Computed values

compound  case  method  remark  restoring force on the departing fragment at 14.8 fs [eV/Å]  restoring force on the departing fragment at 31.3 fs [eV/Å]  restoring force on the departing fragment at 47.8 fs [eV/Å]  restoring force on the departing fragment at 67.3 fs [eV/Å]  restoring force on the departing fragment at 88.3 fs [eV/Å]  restoring force on the departing fragment at 110.8 fs [eV/Å]
amorphous HfO<sub>2</sub> slab, bare before 15.1 HF per nm² were added  recoil ejection of HfF3 from the surface, centre-of-mass kick of 14.88 eV on HfF<sub>3</sub> along the outward normal, anchored by 3 Hf-F bonds, Hf 1.54 Å under the highest atom, 1.19 nm² cell, 0 K, one trajectory, fragment defined as the kicked atoms plus attached ligands, excluding any that came off  r2SCAN molecular dynamics  may be off, as the trajectory didn't conserve energy well; a learned potential made the glass  3.83  3.96  3.97  3.85  1.89  -4.02